Task: estimate the r2SCAN meta-GGA result for K₄RuO₄ (C2/m, #12).
Answer: mean distance from the K site to its first shell of neighbours 2.742 Å